Computed values

hybrid DFT (HSE06) predicts that Se on Si's site next to interstitial Cl in diamond cubic Si (space group Fd-3m) (charge 0, spin 1/2, about Cs symmetry, nucleus: Se with 3 Si at 2.41 to 2.47 Å and 1 Cl at 2.69 Å, part of the defect, 2.46 Å from the atom with the most spin) (remark: probably depends on the cell's size; sensitive to the k-mesh; the isotropic part lacks core polarization; in a test radical the isotropic part was over 25% off the all-electron value) has a principal ⁷⁷Se hyperfine value (smallest in size) of 399 MHz, a principal ⁷⁷Se hyperfine value (middle in size) of 401 MHz and a principal ⁷⁷Se hyperfine value (largest in size) of 476 MHz.